Calculated properties

1. BPSG (Si28B6P4O75 model, Si:B:P = 14:3:2), reaction Si-O + H2 → Si-H + H-O of one molecule with one Si-O bond, minimum over the sampled bonds of this type: PBE0-D3(BJ) on r²SCAN+rVV10 geometries (remark: barely checked against measurements; the glass is a bond-switching model; probably about 0.2 eV too low, to judge by coupled cluster on molecules; a higher saddle may lie on the way) barrier height ΔE‡ relative to the infinitely separated molecule and glass 1.61 eV